First-principles data

(100)-oriented Ta3Mo5 surface (I4/mmm), 4.5 Å thick film; r²SCAN; E_surf: 3.0 J/m²
AgCuIn2Te4 (I-42m), (100) surface, 15.8 Å film; GGA-PBEsol; E_surf: 0.7 J/m²